First-principles data

Cu-Mo compound CuMo₅ (space group Cmmm) by HSE06 => volume 15.0 Å³ per atom